Calculated properties

C2H5LiS (space group P2_1/c, #14); r2SCAN+rVV10; nearest-neighbour C–H distance: 1.09 Å; nearest-neighbour C–S distance: 1.77 Å; nearest-neighbour Li–C distance: 2.18 Å
PdSbO4 (space group Pnc2, #30); r2SCAN; ρ × λ (worst axis): 183 ×10⁻¹⁶ Ω m²
GdCrOS2 (space group C2/m, #12), 155Gd Mössbauer spectroscopy; r2SCAN; Gd isomer shift relative to the SmPd3 source: 0.56 mm/s; Gd quadrupole interaction eQV_zz: 8.24 mm/s; V_zz(Gd): 18.7 ×10²¹ V/m²; quadrupole asymmetry parameter for gadolinium: 0.25
Sr2RhGa3 (space group P6_3/mmc, #194); r2SCAN; volume-normalised absorption cross-section of a small spherical particle in water over 400–700 nm: 18 μm²/μm³; volume-normalised absorption cross-section of a small spherical particle in water over 700–1350 nm: 6.6 μm²/μm³